Calculated properties

| Crystal | Symmetry | Method | Remark | Result | observed |
|---|---|---|---|---|---|
| ordered Hf<sub>0.75</sub>Zr<sub>0.25</sub>S<sub>1.25</sub>Se<sub>0.75</sub> | Pm | PET-OMAD-S+D3(BJ) (machine-learned potential) | without LO-TO splitting | maximum zone-center phonon frequency (no LO-TO splitting) 331 1/cm | - |
| Lu6ZnGeC2 | P4/mmm | PET-MAD-S 1.6 (machine-learned potential) | - | minimum optical phonon frequency ω<sub>min</sub> at the Γ point (imaginary modes negative) 57.60 1/cm | - |
| corundum-type diindium trioxide | R-3c | DFT-r2SCAN | doubtful: it includes the strain energy of another functional's geometry | E<sub>f</sub> -1.85 eV per atom | formation enthalpy -925.92 kJ/mol, or -1.9193 eV/atom (α, 298 K) |
| Hf2ZrTiN4 | Pmm2 | DFT-PBE | - | volume per atom 11.4 Å^3/atom | - |